Computed values

compound; symmetry; theory; theoretical direct band gap [eV]; theoretical band-gap energy (incl. SOC) [eV]
monoclinic SrSeO3; P2_1/c, monoclinic; HSE; 5.93; 5.89